DFT results

When the (100) face of Nb₂Ti₃C₅ (C2/m) (4.4 Å thin film) is calculated with HSE06, the calculated energy gap is 0.00 eV. When the (100) face of Ag₃Sn (I4/mmm) (6.3 Å thin film) is calculated with MS0, the calculated energy gap is 0.00 eV. Measurements on bulk Ag3Sn (Pmmn) find a band gap of 0 eV (a metal, no gap). When the (100) face of ordered NaIn₀.₅Ga₀.₅Se₂ (I4̄) (16.8 Å thin film) is calculated with HSEsol, the calculated energy gap is 2.25 eV. When the (010) surface of NiWO4 (P2/c) (5.6 Å film) is calculated with HSE06 (remark: not the ground state), the calculated energy gap is 4.12 eV. When bulk NiWO4 (wolframite, P2/c) is measured, the band gap is 2.97 eV.